Computed values

With r2SCAN + T-matrix and Boltzmann transport, we obtain for P on Ge's site in zinc-blende GeSi (space group F-43m) (ordered model, charge +1, no free-carrier scattering, 1e20 defects/cm³) (remark: this method missed its lab check on dopants that give free carriers; the real, disordered material conducts heat much less well) a reduction in lattice thermal conductivity at room temperature of 29 % and a thermal resistivity increment ΔW (300 K) of 3.2 m K/kW.
Calculations on a Na-on-Si substitution (Na_Si) in beta-carborundum (neutral charge state, spin moment 3 μ_B, defect density 1×10²⁰ cm⁻³) with r2SCAN + T-matrix and Boltzmann transport (remark: this method missed its lab check; leaves out scattering by the defect's spin or reorientation; may not be converged in the phonon mesh; the change in the bonds probably reaches beyond the atoms calculated) yield a reduction in lattice thermal conductivity at room temperature of 56 % and a thermal resistivity increment ΔW (300 K) of 2.5 m K/kW.
With r2SCAN + T-matrix and Boltzmann transport, we obtain for a vacancy on In's site in zinc-blende InP (space group F-43m) (charge -3, no free-carrier scattering, 1e20 defects/cm³) (remark: this method missed its lab check on dopants that give free carriers; the defect's scattering is probably a little low; the change in the bonds probably reaches beyond the atoms calculated; a lower structure may have been missed; this charge state may not be the stable one) a reduction in lattice thermal conductivity at room temperature of 76 % and a thermal resistivity increment ΔW (300 K) of 48 m K/kW.
Calculations on H in an interstitial position (H_i) in diamond-cubic germanium (1×10²⁰ cm⁻³ of defects in the +1 charge state, neglecting phonon-carrier scattering) with r2SCAN + T-matrix and Boltzmann transport (remark: this method missed its lab check on dopants that give free carriers; rough, as an atom is too loosely held to be harmonic) yield a reduction in lattice thermal conductivity at room temperature of 13 % and a thermal resistivity increment ΔW (300 K) of 2.6 m K/kW.
With PBEsol (partly with r2SCAN force constants) + T-matrix and Boltzmann transport, we obtain for Zn in an interstitial position (Zn_i) in cubic diamond (carbon) (defect conc. 1E20/cm³, charge 0) (remark: the same calculation in r2SCAN missed its lab check; from a small supercell, whose images affect the defect strongly) a reduction in lattice thermal conductivity at room temperature of 81 % and a thermal resistivity increment ΔW (300 K) of 1.9 m K/kW.
Calculations on Hf on Ga's site in ZnInGaO4 (space group R3m) (ordered model, charge +1, no free-carrier scattering, 1e20 defects/cm³, averaged over directions) with r2SCAN + T-matrix and Boltzmann transport (remark: this method missed its lab check on dopants that give free carriers; the defect's scattering is probably a little low; the real, disordered material conducts heat much less well; probably a little high, from the phonon mesh) yield a reduction in lattice thermal conductivity at room temperature of 15 % and a thermal resistivity increment ΔW (300 K) of 7.2 m K/kW.
With r2SCAN + T-matrix and Boltzmann transport, we obtain for a W-on-Al substitution (W_Al) in B3 aluminium arsenide (defect conc. 1E20/cm3, q = +1, 2 unpaired e⁻, excl. free-carrier scattering) (remark: this method missed its lab check on dopants that give free carriers; the defect's scattering is probably a little low; leaves out scattering by the defect's spin or reorientation) a reduction in lattice thermal conductivity at room temperature of 70 % and a thermal resistivity increment ΔW (300 K) of 23 m K/kW.
With HSE06 (partly with r2SCAN force constants) + T-matrix and Boltzmann transport, we obtain for a Ge-on-Zn substitution (Ge_Zn) in wurtzite zinc monoxide (space group P6_3mc, hexagonal) (direction-averaged, q = +2, n_def = 1e20 cm⁻³, carrier-phonon scattering not included) (remark: the same calculation in r2SCAN missed its lab check on dopants that give free carriers; the defect's scattering is probably a little low) a reduction in lattice thermal conductivity at room temperature of 23 % and a thermal resistivity increment ΔW (300 K) of 5.4 m K/kW.
With PBEsol (partly with r2SCAN force constants) + T-matrix and Boltzmann transport, we obtain for a Ge-on-In substitution (Ge_In) in wurtzite indium mononitride (space group P6_3mc, hexagonal) (direction-averaged, q = +1, n_def = 1e20 cm⁻³, carrier-phonon scattering not included) (remark: the same calculation in r2SCAN missed its lab check on dopants that give free carriers; the defect's scattering is probably a little low; the host's gap nearly or wholly closes in this functional) a reduction in lattice thermal conductivity at room temperature of 40 % and a thermal resistivity increment ΔW (300 K) of 6.0 m K/kW.
With PBEsol (partly with r2SCAN force constants) + T-matrix and Boltzmann transport, we obtain for an In-on-B substitution (In_B) in boron nitride (BN) (space group F-43m, cubic) (defect conc. 1E20/cm³, charge 0) (remark: the same calculation in r2SCAN missed its lab check; from a small supercell, whose images affect the defect strongly) a reduction in lattice thermal conductivity at room temperature of 64 % and a thermal resistivity increment ΔW (300 K) of 2.1 m K/kW.
With HSE06 (partly with r2SCAN force constants) + T-matrix and Boltzmann transport, we obtain for an As-on-Al substitution (As_Al) in 2H-aluminium nitride (direction-averaged, q = +2, n_def = 1e20 cm⁻³, carrier-phonon scattering not included) (remark: the same calculation in r2SCAN missed its lab check on dopants that give free carriers; the defect's scattering is probably a little low) a reduction in lattice thermal conductivity at room temperature of 47 % and a thermal resistivity increment ΔW (300 K) of 2.6 m K/kW.
With HSE06 (partly with r2SCAN force constants) + T-matrix and Boltzmann transport, we obtain for an As-on-O substitution (As_O) in beta-gallium sesquioxide (3-coordinated O site next to two Ga_tet, net charge +1, [defect] = 1x10^20 cm^-3, free-carrier scattering not included, orientational average) (remark: the same calculation in r2SCAN missed its lab check on dopants that give free carriers; the defect's scattering is probably a little low; probably a little high, from the phonon mesh) a reduction in lattice thermal conductivity at room temperature of 23 % and a thermal resistivity increment ΔW (300 K) of 18 m K/kW.
Calculations on a Sn-on-B substitution (Sn_B) in cubic boron monoarsenide (space group F-43m, cubic) (1×10²⁰ cm⁻³ of defects in the +1 charge state, neglecting phonon-carrier scattering) with HSE06 (partly with r2SCAN force constants) + T-matrix and Boltzmann transport (remark: the same calculation in r2SCAN missed its lab check on dopants that give free carriers; from a small supercell, whose images affect the defect strongly) yield a reduction in lattice thermal conductivity at room temperature of 91 % and a thermal resistivity increment ΔW (300 K) of 6.2 m K/kW.
With HSE06 (partly with r2SCAN force constants) + T-matrix and Boltzmann transport, we obtain for Ar in an interstitial position (Ar_i) in c-elemental silicon (defect conc. 1E20/cm³, charge 0) (remark: the same calculation in r2SCAN missed its lab check) a reduction in lattice thermal conductivity at room temperature of 46 % and a thermal resistivity increment ΔW (300 K) of 5.0 m K/kW.
Calculations on a Na-on-Si substitution (Na_Si) in β-trisilicon tetranitride (space group P6_3/m, hexagonal) (direction-averaged, q = -3, n_def = 1e20 cm⁻³, carrier-phonon scattering not included) with HSE06 (partly with r2SCAN force constants) + T-matrix and Boltzmann transport (remark: the same calculation in r2SCAN missed its lab check on dopants that give free carriers; the defect's scattering is probably a little low; this method makes the pure crystal's conductivity far too high; a defect's relative effect may be much too large) yield a reduction in lattice thermal conductivity at room temperature of 68 %.
Calculations on a B-on-N substitution (B_N) in alpha-gallium mononitride (1E20 defects/cm3 of charge +4, B shifted off its lattice site (interstitial-like, adjacent vacancy), no phonon scattering by carriers, direction-averaged) with HSE06 (partly with r2SCAN force constants) + T-matrix and Boltzmann transport (remark: the same calculation in r2SCAN missed its lab check on dopants that give free carriers; the defect's scattering is probably a little low; from a small supercell, whose images affect the defect strongly; the force constants are rough) yield a reduction in lattice thermal conductivity at room temperature of 77 % and a thermal resistivity increment ΔW (300 K) of 14 m K/kW.
Calculations on Co on Ga's site in zinc-blende GaP (space group F-43m) (charge -1, 3 unpaired electrons, no free-carrier scattering, 1e20 defects/cm³) with HSE06 (partly with r2SCAN force constants) + T-matrix and Boltzmann transport (remark: the same calculation in r2SCAN missed its lab check on dopants that give free carriers; the defect's scattering is probably a little low; leaves out scattering by the defect's spin or reorientation; the change in the bonds probably reaches beyond the atoms calculated) yield a reduction in lattice thermal conductivity at room temperature of 20 % and a thermal resistivity increment ΔW (300 K) of 2.2 m K/kW.
With PBEsol (partly with r2SCAN force constants) + T-matrix and Boltzmann transport, we obtain for a Ge-on-As substitution (Ge_As) in zincblende gallium monoarsenide (1×10²⁰ cm⁻³ of defects in the -1 charge state, neglecting phonon-carrier scattering) (remark: the same calculation in r2SCAN missed its lab check on dopants that give free carriers; the defect's scattering is probably a little low; the change in the bonds probably reaches beyond the atoms calculated) a reduction in lattice thermal conductivity at room temperature of 7.3 % and a thermal resistivity increment ΔW (300 K) of 2.2 m K/kW.
With r2SCAN + T-matrix and Boltzmann transport, we obtain for an O-on-P substitution (O_P) in zincblende boron monophosphide (space group F-43m, cubic) (defect charge -1, O in a relaxed off-site position, scattering by free carriers excluded, 1e20 defects per cm³) (remark: this method missed its lab check on dopants that give free carriers) a reduction in lattice thermal conductivity at room temperature of 67 % and a thermal resistivity increment ΔW (300 K) of 4.3 m K/kW.
Calculations on Sn on In's site in bixbyite In2O3 (space group Ia-3) (S6-symmetric In site, charge +1, no free-carrier scattering, 1e20 defects/cm³) with PBEsol (partly with r2SCAN force constants) + T-matrix and Boltzmann transport (remark: the same calculation in r2SCAN missed its lab check on dopants that give free carriers; the defect's scattering is probably a little low) yield a reduction in lattice thermal conductivity at room temperature of 1.4 % and a thermal resistivity increment ΔW (300 K) of 1.1 m K/kW.
Calculations on a P-on-Mg substitution (P_Mg) in B1 magnesium monoxide (1×10²⁰ cm⁻³ of defects in the +3 charge state, neglecting phonon-carrier scattering) with PBEsol (partly with r2SCAN force constants) + T-matrix and Boltzmann transport (remark: the same calculation in r2SCAN missed its lab check on dopants that give free carriers; the defect's scattering is probably a little low) yield a reduction in lattice thermal conductivity at room temperature of 23 % and a thermal resistivity increment ΔW (300 K) of 5.4 m K/kW.
With r2SCAN + T-matrix and Boltzmann transport, we obtain for a vacancy on As's site in zinc-blende InAs (space group F-43m) (charge +3, no free-carrier scattering, 1e20 defects/cm³) (remark: this method missed its lab check on dopants that give free carriers; the defect's scattering is probably a little low; the host's gap nearly or wholly closes in this functional; a lower structure may have been missed; this charge state may not be the stable one) a reduction in lattice thermal conductivity at room temperature of 66 % and a thermal resistivity increment ΔW (300 K) of 80 m K/kW.
Calculations on a vanadium-on-Hf substitution in m-hafnium(IV) oxide (direction-averaged, q = +1, n_def = 1e20 cm⁻³, carrier-phonon scattering not included) with PBEsol (partly with r2SCAN force constants) + T-matrix and Boltzmann transport (remark: the same calculation in r2SCAN missed its lab check on dopants that give free carriers; the defect's scattering is probably a little low; the host's anharmonic force constants fit less well than usual) yield a reduction in lattice thermal conductivity at room temperature of 14 % and a thermal resistivity increment ΔW (300 K) of 13 m K/kW.
Calculations on a vacancy on O's site in alpha-Al2O3 (space group R-3c) (neutral, 1e20 defects/cm³, averaged over directions) with PBEsol (partly with r2SCAN force constants) + T-matrix and Boltzmann transport (remark: the same calculation in r2SCAN missed its lab check; a lower structure may have been missed; this charge state may not be the stable one) yield a reduction in lattice thermal conductivity at room temperature of 10 % and a thermal resistivity increment ΔW (300 K) of 3.1 m K/kW.